Computed values

α-Al2O3 (R-3c), As incorporated on the Al sublattice, total spin moment of 1 μB in the +1 charge state and 0 μB in the 0 charge state | r2SCAN (remark: one charge is never the lowest (negative U); such energies were too low in their lab check) | vertical emission energy if radiative (electron capture at charge +1) 2.96 eV | vertical photoionization energy (electron release from charge 0) 5.81 eV | vertical emission energy if radiative (hole capture at charge 0) 1.34 eV | vertical photoionization energy (hole release from charge +1) 4.19 eV
the reaction Ni(iPr-amd)2(g) + 2 SiH3CH3(g) → NiSi2(s) + 7 C2H2(g) + 4 HCN(g) + 14 H2(g), iPr-amd: N,N'-diisopropylacetamidinate | optB88-vdW//rev-vdW-DF2 (remark: this method missed its lab check, putting depositions too far uphill) | electronic reaction energy 27.12 eV | reaction free energy with each gas at 1 bar (200 °C) 8.98 eV | reaction free energy with each gas at 1 bar (300 °C) 5.90 eV | reaction free energy with each gas at 1 bar (400 °C) 2.80 eV
HfZrO4 (Pc), Y on Hf's site next to interstitial H, polar orthorhombic phase, Hf and Zr in alternate (001) planes, charge 0 | r2SCAN (remark: such values missed their lab check) | initial-state O 1s binding-energy shift from the perfect crystal (one atom 3.1 Å from the defect's centre) -0.03 eV | initial-state O 1s binding-energy shift from the perfect crystal (one atom 3.2 Å from the defect's centre) -0.01 eV | initial-state O 1s binding-energy shift from the perfect crystal (one atom 3.4 Å from the defect's centre, the lower in value of 2 sorts there) -0.20 eV | initial-state O 1s binding-energy shift from the perfect crystal (one atom 3.4 Å from the defect's centre, the higher in value of 2 sorts there) -0.13 eV | initial-state O 1s binding-energy shift from the perfect crystal (one atom 3.5 Å from the defect's centre) 0.02 eV | initial-state O 1s binding-energy shift from the perfect crystal (one atom 4.7 Å from the defect's centre) 0.18 eV
m-ZrO2, Fe incorporated on the Zr sublattice, total spin moment of 5 μB in the +1 charge state and 4 μB in the 0 charge state | HISS (remark: the spin is unsure; a lower electronic state was found; the host also self-traps holes; such values missed their lab check) | vertical photoionization energy (hole release from charge +1) 2.79 eV
H-saturated Si(100)-2×1 (two H per dimer, one on each Si), band of the Si-Si stretch of Si bonded to C, two Cl and Si (mixed with the symmetric Si-Cl stretch of Cl bonded to Si; motion of the slab's own bonds; one mode per cell) at the reacting site after the step Si-H* + Si(nPr)Cl3 → Si-Si(nPr)Cl2* + HCl, slab model with a cell area of 1.2 nm² | rev-vdW-DF2 (remark: not checked against measurements; the product may have lower forms) | infrared intensity (per cell, field normal to the surface) 0.6 km/mol
MgZnO2 (Pmc21) with Cl on 1.56% of the O sites (6.6×10²⁰ cm⁻³), ordered alloy, periodic array of neutral dopants, site beside 2 Mg and 2 Zn, at the undoped r2SCAN lattice, site symmetry m, no spin-orbit coupling | TASK on r2SCAN geometries (remark: not checked against measurements; another form is close in energy, and other methods may prefer it) | shift of the valence band edge on doping (aligned at the host's cores) -0.009 eV | spectral weight kept by the valence band edge 94 % | share of the valence band edge on Cl 0.1 % | shift of the conduction band edge on doping (aligned at the host's cores) -0.036 eV | spectral weight kept by the conduction band edge 99 % | share of the conduction band edge on Cl 0.7 %
hexagonal V2AlC (P6_3/mmc), diffusion of interstitial N | r2SCAN+rVV10 on rescaled r2SCAN geometries (remark: not checked against measurements) | migration barrier for diffusion within the (001) plane (without zero-point energy) 2.05 eV | migration barrier for diffusion within the (001) plane (with zero-point energy from r2SCAN) 2.02 eV
near-interface Ga vacancy, SiO2 on the polar faces of GaN, 3.3 Å inside GaN from its Ga-polar (0001) interface with SiO2 (interface 1), bonded to 4 N | HISS (remark: one site in one model; a metastable level in HSE06; the defect moves or rebonds away from this site; the same calculation in HSE06 missed its lab check) | transition level above valence band of GaN (+3/0) 0.95 eV
cation-codoped polar orthorhombic HfO2 containing Y (6.25% of cation sites) and V (6.25% of cation sites), zero stress, single Hf28Y2V2O64 SQS, homogeneous polarization switching via Pbcm, O ions crossing the cation planes | PBEsol (remark: the same calculation in r2SCAN+rVV10 missed its lab check; real films switch at far lower fields) | intrinsic coercive field from the path's steepest slope (forward) 15.4 MV/cm | intrinsic coercive field from the path's steepest slope (backward) 13.6 MV/cm
gaseous IrClBr2, name: dibromochloroiridium | G0W0@ωB97X-D3(BJ)//ωB97X-D3(BJ) (remark: not checked against measurements) | binding energy of occupied level 13 (counted from the highest, with levels of like energy grouped) 12.4 eV | binding energy of occupied level 14 (counted from the highest, with levels of like energy grouped) 12.5 eV | binding energy of occupied level 15 (counted from the highest, with levels of like energy grouped) 12.5 eV | binding energy of occupied level 16 (counted from the highest, with levels of like energy grouped) 13.4 eV | binding energy of occupied level 17 (counted from the highest, with levels of like energy grouped) 13.4 eV | binding energy of occupied level 18 (counted from the highest, with levels of like energy grouped) 13.7 eV
aqueous-phase reaction of OH⁻ and N(CH3)4⁺ with the silicon cluster model SiH2(OH)-SiH3 that breaks the Si–Si bond, associative route in 1 M pre-associated etchant with 3 extra explicit solvent waters | ωB97M-V/C-PCM//B3LYP-D4 (remark: this method missed its lab check) | Gibbs energy of the reactant complex relative to the separated reactants (25 °C) -25.4 kJ/mol | Gibbs energy of the first transition state relative to the separated reactants (Si-O forms, 25 °C) 24.6 kJ/mol | Gibbs energy of the first intermediate relative to the separated reactants (adduct, 25 °C) 0.5 kJ/mol | Gibbs energy of the second transition state relative to the separated reactants (Si-Si breaks, 25 °C) 3.2 kJ/mol | Gibbs energy of the second intermediate relative to the separated reactants (with the bond broken and a new group on the center, 25 °C) -34.9 kJ/mol | Gibbs energy of the third transition state relative to the separated reactants (H transfer, 25 °C) -30.9 kJ/mol
unterminated 4H-SiC(11-20) surface, C atom (in C4H12NSi; bonded to 3 H and Si; one of 2 alike) of reacted SiMe3(NMe2) (split into C4H12NSi (on C and Si) and CH3 (on Si)), adsorbed at an areal density of 0.93/nm² | r2SCAN ΔSCF on r2SCAN+rVV10 geometries (remark: not checked against measurements; other products may be lower) | core-level C 1s binding-energy shift (relative to C bonded to 3 H and Si in gaseous SiMe3(NMe2)) 0.38 eV | initial-state part of the C 1s shift (relative to C bonded to 3 H and Si in gaseous SiMe3(NMe2)) 1.78 eV | final-state (screening) part of the C 1s shift (relative to C bonded to 3 H and Si in gaseous SiMe3(NMe2)) -1.40 eV
hexagonal La2O3 (P-3m1), Si on La's site, net spin 1 μB at charge 0 and 0 μB at charge -1, in a metastable form at charge -1 | DD-r2SCAN (remark: one charge is never the lowest (negative U); depends on the cell's size) | mass-weighted displacement ΔQ between the charge states (0/-1) 2.39 amu^½ Å | largest displacement of an atom between the charge states (0/-1) 0.08 Å
amorphous Ga-Zn oxide (Ga:Zn = 1:1), Zn atom (bonded to 4 O; 3.34 Å from the defect) at an O vacancy with one H 2.5 Å away (charge -1; as H on metal; the missing O was bonded to 1 Ga and 2 Zn; the metals nearest to the vacant site are Ga at 1.6 Å, Zn at 1.7 Å, Zn at 2.2 Å, Ga at 2.9 Å and Ga at 3.3 Å) | r2SCAN (remark: such values missed their lab check; a learned potential made the glass; metals trap two of the electrons) | quadrupole coupling C_Q of ⁶⁷Zn 21.0 MHz | field-gradient asymmetry η 0.76
anatase (TiO2), N incorporated on the O sublattice, spin-polarized, total moment 1 μB at charge state +2 and 0 μB at charge state +1, not the lowest-energy structure but a metastable one at charge state +1 | DD-r2SCAN + one-dimensional multiphonon theory with HSE06 coupling (remark: one charge is never the lowest (negative U); it has rearranged away from the named sites; a lower electronic state was found; one vibration describes it poorly; the host also self-traps holes; such values missed their lab check badly, and real capture can be far faster) | direct multiphonon capture cross-section at 300 K (hole capture at charge +1) 4.2e-23 cm²
bare zinc-blende ZnS(110), O atom (bonded to Mo, and to Zn of the surface; one of 2 alike) of intact adsorbed MoO2Cl2, adsorbed at an areal density of 0.82/nm² | r2SCAN ΔSCF on r2SCAN+rVV10 geometries (remark: its lab check passed, but had no case like this; less sure, as electrons probably drifted into a level that the hole pulls down) | core-level O 1s binding energy (from the vacuum level of the adsorbate-free surface, calibrated to one measured line) 536.72 eV
reaction HfCp2* → Hf(cyclo[CCHCHCHCH])(Cp)* + H* on Hf/N-terminated HfN(100) | rev-vdW-DF2 | C-H distance in the transition state (breaking bond) 1.60 Å | magnitude of the transition state's imaginary frequency (rigid slab) 851 cm-1 | net Bader charge on the adsorbate in the transition state -0.88 e | zero-point correction to the forward barrier -0.20 eV
non-crystalline In–Ga–Zn oxide with [In]:[Ga]:[Zn] = 10:1:1, O atom (bonded to 4 In; 3.51 Å from the defect) at an O vacancy with one H 2.3 Å away (charge -1; as H on metal; the missing O was bonded to 3 In; the metals nearest to the vacant site are In at 1.5 Å, In at 1.9 Å, In at 2.3 Å, In at 3.1 Å and In at 3.5 Å) | LAK on r2SCAN geometries (remark: such values missed their lab check; a learned potential made the glass; it may ionize in a larger cell; metals trap two of the electrons, and in HSE06 such forms are almost never as stable as charge +1) | quadrupole coupling C_Q of ¹⁷O 3.04 MHz
non-crystalline In–Ga–Zn oxide with [In]:[Ga]:[Zn] = 5:1:6, In atom (with a share of the trapped electrons; neighbours O at 2.20, 2.20, 2.21 and 2.60 Å; nearest metal In at 3.06 Å; 1.67 Å from the defect) at an O vacancy (charge 0; the missing O was bonded to 2 In and 2 Zn; nearest metals In at 1.7 Å, Zn at 1.7 Å, In at 2.4 Å, Zn at 2.7 Å and Zn at 3.1 Å) | HSE06 on r2SCAN geometries (remark: such values missed their lab check, which had only other elements; a learned potential made the glass) | quadrupole coupling C_Q of ¹¹⁵In -284 MHz | field-gradient asymmetry η 0.62
amorphous In-Ga-Zn oxide (In:Ga:Zn = 4:2:3), O atom (bonded to 1 In, 1 Ga and 2 Zn; 3.04 Å from the defect) at an O vacancy with one H 2.8 Å away (charge -1; as H on metal; the missing O was bonded to 3 In; the metals nearest to the vacant site are In at 1.9 Å, In at 2.0 Å, In at 2.5 Å, In at 3.1 Å and In at 3.2 Å) | HSE06 on r2SCAN geometries (remark: such values missed their lab check; a learned potential made the glass; metals trap two of the electrons, and in HSE06 such forms are almost never as stable as charge +1) | quadrupole coupling C_Q of ¹⁷O -2.76 MHz
aqueous scission of the Si-Si bond in Si(OH)2-Si by water, assisted by NH3, on the edge of a 10-atom silicon cage terminated with H, a cluster model of Si (100), 3 extra explicit H2O, [etchant] = 1 M, associative pathway | ωB97M-V/SMD//B3LYP-D4 (remark: this method missed its lab check) | electronic energy of the product complex relative to the separated reactants -133.2 kJ/mol
bare Rh(111), S atom (in CH3S; bonded to C, and to 3 Rh of the surface) of reacted MeSH (split into CH3S (on Rh) and H (on Rh)), coverage 1.01 per nm² | r2SCAN ΔSCF on r2SCAN+rVV10 geometries (remark: its lab check passed, but had no case like this; other products may be lower) | core-level S 2p3/2 binding energy (from the Fermi level, calibrated to one measured line) 162.95 eV
crystalline ZnSe (F-43m) containing 6.25 Sb_Se impurities per hundred Se sites (1.4×10²¹ cm⁻³), periodic dopants in charge state q = 0, undoped lattice parameters from r2SCAN, w/o SOC | LAK on r2SCAN geometries (remark: not checked against measurements; its carriers are neither clearly free nor bound; the valence band edge is ill-defined) | shift on doping of the lowest level into which the valence band edge splits (minority spin) -0.321 eV | spectral weight of the lowest level into which the valence band edge splits (minority spin) 44 % | shift on doping of the second-lowest level into which the valence band edge splits (minority spin) 0.648 eV | spectral weight of the second-lowest level into which the valence band edge splits (minority spin) 53 %
clean (10-10) surface of AlN, surface Al atom (bonded to 3 N, and to Cl of the adsorbate; 0.1 Å below the adsorbate-free surface's top heavy atom) beside intact adsorbed Cl2, adsorbed at an areal density of 1.08/nm² | r2SCAN on r2SCAN+rVV10 geometries (remark: at best metastable, as a reacted form is lower) | Bader charge of Al (ground state) 2.40 e | Bader charge of Al (with the core hole, counting its charge) 2.65 e
the reaction HCOOH* → COOH* + H* on Ir(211) precovered with 1.6 (Cp) per nm², 1.82 nm² cell | harmonic transition-state theory on r2SCAN+rVV10//rev-vdW-DF2 (remark: the same calculation in rev-vdW-DF2 missed its lab check on clean surfaces' barriers; any barrier to entering the layer is left out) | log10 of the reaction probability per collision from the gas (300 °C, if the layer doesn't block it) 0.0
reaction of HCl with Cd(OH)(H2O)2–TeH (model compound for CdTe) that cleaves the Cd–Te linkage in aqueous solution, extra explicit H2O: 3, etchant: 1 mol/L, preassociated, pathway: metal binds incoming ligand first | PBE0-D3(BJ)/SMD//B3LYP-D4 (remark: this method missed its lab check; the change with temperature is unreliable; the metal has fewer neighbors than in many solids, so may react far more easily than its film; the metal may hold too few waters; ωB97M-V's barriers on metals are below measured ones) | log10 of the Eyring rate per bond in s⁻¹ (80 °C, 1 mol/L of preassociated etchant) 3.1
clean Al(111) single-crystal surface, ordered monolayer of the phosphonic acid C10H6F17O3P (R-PO(OH)2 → RPO3H* + ½ H2, R = 1H,1H,2H,2H-perfluorodecyl), 2.9 molecules/nm², 1 per cell | optB88-vdW on rev-vdW-DF2 geometries (remark: this kind of calculation missed its lab check; such changes were mostly too negative; noisy by about 0.05 eV; a thicker slab binds a little more weakly) | change in work function on coating -0.04 eV
baddeleyite-type HfO2, Tc incorporated on the Hf sublattice, charge -2, spin 1/2, about C1 symmetry, nucleus: O with 3 Hf at 2.10 to 2.19 Å and 1 Tc at 2.33 Å, 2.33 Å from the atom with the most spin | HSE06 | principal ¹⁷O hyperfine value (smallest in size) -6.57 MHz | principal ¹⁷O hyperfine value (middle in size) -6.95 MHz | principal ¹⁷O hyperfine value (largest in size) -11.7 MHz | core-polarization part of the isotropic ¹⁷O hyperfine coupling 0.33 MHz
otherwise H-covered Ge(001)-2×1, strained by −1.5% in its plane, reaction Cl* + H* → HCl(g) (recombinative desorption) at neighbouring atoms of two dimers in one row (Ge-Cl and Ge-H), 2.48 nm² cell | HSE06-D3(BJ)//r2SCAN+rVV10 with a ωB97M-V cluster correction (remark: r2SCAN+rVV10 missed its lab check on barriers; no saddle was found) | activation barrier 2.45 eV | overall barrier (largest rise from any state to a later one, desorption included) 2.45 eV
NiSi(010) surface step SiCl2CH3(ad) → SiClCH3(ad) + Cl(ad) (Ni/Si-terminated, cell edges b < a < c) | rev-vdW-DF2 (remark: this method missed its lab check) | activation barrier from the adsorbed reactant 0.34 eV
hexagonal Hf (P6_3/mmc), La diffusing by the vacancy mechanism, replacing hafnium, with a hafnium-site vacancy as its partner | optB86b-vdW on r2SCAN geometries (remark: the same calculation in r2SCAN missed its lab check on differences between solutes) | activation energy of diffusion with equilibrium vacancies 2.95 eV | activation energy of diffusion at a fixed vacancy concentration 0.63 eV
dissociation of CH2* into CH* and H* on the Si-terminated HfSi(210) surface (lattice parameters b < c < a) | rev-vdW-DF2 | C-H distance in the transition state (breaking bond) 1.73 Å | magnitude of the transition state's imaginary frequency (rigid slab) 1089 cm-1 | net Bader charge on the adsorbate in the transition state -1.64 e | zero-point correction to the forward barrier -0.13 eV